First-principles data

formula; symmetry; system; functional; remark; result
Al(N(CH3)2)2(acac) adsorbed on Al-terminated NiAl(100); -; acac: acetylacetonate; r2SCAN+rVV10//rev-vdW-DF2; the same calculation in rev-vdW-DF2 missed its lab check; "adsorption energy ΔE_ads (exothermic negative) -4.47 eV; formation energy (reference states: Al(s), CH4(g), H2O(g), NH3(g), H2(g)) 3.42 eV"
ZnSe (zinc selenide); F-43m, cubic; under (111)[11-2] shear, all other stress components relaxed; r²SCAN; -; minimum acoustic wave modulus ρv_min² (49% shear strain) 4.6 GPa
amorphous In-Ga-Zn oxide (In:Ga:Zn = 1:3:6); -; "O vacancy holding one H (charge 0; as H on metal; the missing O was bonded to 1 In, 1 Ga and 1 Zn; nearest metals Ga at 2.1 Å, Zn at 2.2 Å, In at 2.2 Å, Zn at 3.3 Å and Zn at 3.5 Å)"; r²SCAN; "not checked against measurements; a learned potential made the glass; it may ionize in a larger cell; this form is never the stable one in HSE06"; "rms EPR linewidth ΔB_rms (whole pattern, In, Ga and H hyperfine structure) 151.5 mT; standard deviation of the full EPR spectrum due to In, Ga and H hyperfine splittings excluding the largest-contributing nucleus 20.0 mT; spin PR (fraction of the ~150-atom supercell) 0.023"
transition state of the gas-phase abstraction Ir(EtCp)(CO)2 + H → Ir(cyclo[C(CH2CH2)CHCHCHCH])(CO)2 + H2; -; doublet pathway; ωB97X-D3(BJ); -; "bond-breaking C···H distance 1.39 Å; Mayer bond order for the C-H bond being cleaved 0.43; incipient H–H bond length 0.93 Å; Mayer bond-order index for the developing H-H bond 0.56"
inward migration of oxygen at the Al/Rh-terminated (110) surface of RhAl; -; 1.3 O/nm², most stable surface site → most stable subsurface site within the top 2.15 Å; RPBE + harmonic transition-state theory on rescaled rev-vdW-DF2 geometries and vibrations; not checked against measurements; "log₁₀(k/s⁻¹) at 200 °C -23.9; log₁₀(k/s⁻¹) at 300 °C -17.5; log₁₀(k/s⁻¹) at 400 °C -13.0"
initially clean hexagonal La2O3(0001) slab in which 0.8 O nm⁻² have each been replaced by 2 Br; -; lateral cell area of 1.20 nm²; r2SCAN+rVV10; from a provisional projection; "baseline mean ICOHP per surviving La–O back bond, prior to modification, surface La that goes on to bond 1 added Br -3.12 eV; average La-O back-bond ICOHP after surface modification (unbroken bonds, surface La with 1 added Br) -3.31 eV"
amorphous In-Ga oxide (In:Ga = 1:5); -; "O atom (neighbours Ga at 1.92 Å (which has 5 O), In at 2.05 Å (6 O), In at 2.08 Å (6 O); H at 2.19 Å; 2.19 Å from the defect) at interstitial H (charge -1; as H on metal; nearest metals Ga at 1.5 Å, In at 2.3 Å, Ga at 2.3 Å, Ga at 3.5 Å and Ga at 3.5 Å)"; LAK ΔSCF on r2SCAN geometries; "not checked against measurements; a learned potential made the glass; usually not the lowest form at this charge; includes a lasting rearrangement of the glass; without the cell's charged background, about 0.2 eV higher per unit of positive charge"; O 1s core-level binding energy shift relative to the O average in the defect-free film -0.71 eV
amorphous In-Ga mixed oxide with a molar In-to-Ga ratio of 1:2; -; "Ga atom (with a share of the trapped electrons; neighbours O at 1.89, 1.91 and 2.04 Å; nearest metal In at 2.59 Å; 2.1 Å from the defect) at an O vacancy (charge 0; the missing O was bonded to 3 In and 1 Ga; nearest metals In at 1.7 Å, Ga at 2.1 Å, In at 2.3 Å, In at 2.4 Å and Ga at 3.0 Å)"; r²SCAN; "not checked against measurements; a learned potential made the glass; with the core hole its sign may differ"; "initial-state gallium 1s core-electron binding energy minus its mean value in the film without defects 0.30 eV; defect-induced initial-state shift in the Ga 1s binding energy of the same atom -0.04 eV"
amorphous InGaZnO4 generated with a cooling rate of 270 K/ps; -; "O atom (bonded to 2 In and 1 Zn; 2.84 Å from the defect) at an O vacancy with one H 2.1 Å away (charge -1; as H on metal; the missing O was bonded to 1 Ga and 3 Zn; the metals nearest to the vacant site are Ga at 1.7 Å, Zn at 1.8 Å, Zn at 2.0 Å, Zn at 2.6 Å and Zn at 2.7 Å)"; LAK on r2SCAN geometries; "such values missed their lab check; a learned potential made the glass; it may ionize in a larger cell; metals trap two of the electrons, and in HSE06 such forms are almost never as stable as charge +1; includes a lasting rearrangement of the glass"; electric quadrupole coupling constant C_Q of the O-17 nucleus 3.23 MHz
HfO2(-111) (monoclinic, fluorinated, F coverage 18.3 nm⁻²); -; "surface Hf atom (bonded to 3 O and 4 F, and to F of the adsorbate; 2.2 Å below the adsorbate-free surface's top heavy atom) beside intact adsorbed CHF3, surface coverage 0.76 nm⁻²"; HSE06 ΔSCF on r2SCAN+rVV10 geometries; "its lab check passed, but had no case like this; the surface is metastable, as it has a lower form; less sure for a transition metal in a compound"; Hf 4f7/2 BE shift from the substrate signal 1.16 eV
interstitial O near the interface of HfO2/SiO2 on Si(110); -; 1.1 Å into the amorphous HfO2 from interface 3, the second interface of SiO2 with HfO2, bonded to 3 Hf + 1 O at charge 0, bonded to 2 Hf at charge -2; HSE; "one site in one model; this method missed its lab check"; isotropic part of the 17O hyperfine tensor at the atom with the largest spin, charge state -1 -38.4 MHz
polar orthorhombic (Pca21) Hf0.75Zr0.25O2 with Ti on 6.25% of the cation sites; -; stress-free, one quasi-random Hf23Zr7Ti2O64 cell, single domain, axis 1 the long one and 3 along the polarization as counted from fluorite; HSE; not checked against measurements; "piezoelectric coefficient e33 -1.75 C/m2; piezoelectric coefficient e31 -3.03 C/m2; piezoelectric coefficient e32 -2.00 C/m2; piezoelectric coefficient e15 -0.56 C/m2; piezoelectric coefficient e24 0.48 C/m2"